DFT results

When Al_i diffusion along the CsCl-type NiAl Σ5 (310)[001] symmetric tilt boundary is calculated with DFT-PBEsol (remark: not checked against measurements; the defect's lowest form includes an antisite, and might come apart), the segregation energy from the same defect in bulk NiAl (negative if bound) is -4.41 eV.